Computed values

compound; space group; system; method; remark; result
TiFe2In; P4/mmm; (110) facet, 4.2 Å thick layer; BEEF-vdW; doubtful; "average DOS within approximately ±0.2 eV of the Fermi level 0.881 states/eV per atom; spin polarisation in the vicinity of the Fermi level -22.51 %; largest local spin magnetic moment μ_spin 1.905 μB"
ScPtNiGa; P6_3mc; (11-20) facet, 10.4 Å thick layer; HSEsol; -; average DOS within approximately ±0.2 eV of the Fermi level 0.439 states/eV per atom
In3Se4; C2/m; (110) surface, 11.4 Å film; DFT-LDA; -; average DOS within approximately ±0.2 eV of the Fermi level 0.249 states/eV per atom
Ni8P; I4/mmm; (101) facet, 9.4 Å thick layer; GGA-PBEsol; -; "average DOS within approximately ±0.2 eV of the Fermi level 1.464 states/eV per atom; spin polarisation in the vicinity of the Fermi level -48.65 %; largest local spin magnetic moment μ_spin 0.422 μB"
LaZnSi; P6_3/mmc; (11-20) facet, 6.3 Å thick layer; r²SCAN; -; average DOS within approximately ±0.2 eV of the Fermi level 0.570 states/eV per atom
Sc2CoGa; Fm-3m; (110) facet, 4.5 Å thick layer; GGA-PBEsol; not the ground state; "average DOS within approximately ±0.2 eV of the Fermi level 0.927 states/eV per atom; largest local spin magnetic moment μ_spin 0.000 μB"
Mg3Ir2CuIn3; P-62m; (10-10) facet, 19.8 Å thick layer; vdW-DF-cx; doubtful; average DOS within approximately ±0.2 eV of the Fermi level 0.404 states/eV per atom
TiVSn; I4/mmm; (001) surface, 7.1 Å film; HSE; -; average DOS within approximately ±0.2 eV of the Fermi level 0.502 states/eV per atom
Mn6Ge2P; P-62m; (10-10) facet, 21.9 Å thick layer; r²SCAN+rVV10; -; "average DOS within approximately ±0.2 eV of the Fermi level 0.312 states/eV per atom; spin polarisation in the vicinity of the Fermi level -23.53 %; largest local spin magnetic moment μ_spin 3.747 μB"
TiCoNiZn; I-4m2; -; r²SCAN+rVV10; -; "average DOS within approximately ±0.2 eV of the Fermi level 0.434 states/eV per atom; mean magnitude of the group velocity on the Fermi surface 4.110 10⁵ m/s"
MgZnIn; P-6m2; (11-20) surface, 11.6 Å film; r²SCAN+SOC; -; average DOS within approximately ±0.2 eV of the Fermi level 0.374 states/eV per atom
Zr2AlSi2; -; film with its surfaces parallel to the (100) planes, roughly 8 angstroms thick, using the ordered phase's crystallographic axes, outermost aluminum atoms replaced by indium; MS-PBEl; -; average DOS within approximately ±0.2 eV of the Fermi level 0.566 states/eV per atom